First-principles data

We ran r2SCAN meta-GGA on TiMnSi$_4$ in P2, #3 and found that its Ti 3d orbital occupancy per atom is 3.3, its Ti 3d-band center vs. E$_F$ (occupied states) is -2.17 eV, its Mn 3d orbital occupancy per atom is 6.0, its Mn 3d-band center vs. E$_F$ (occupied states) is -2.55 eV, its Si 3p orbital occupancy per atom is 2.8 and its Si 3p-band center vs. E$_F$ (occupied states) is -4.80 eV.

When Hf$_3$Ni$_2$RhAl$_3$ in P-62m, #189 is calculated with r2SCAN meta-GGA, the bulk modulus B is 160 GPa.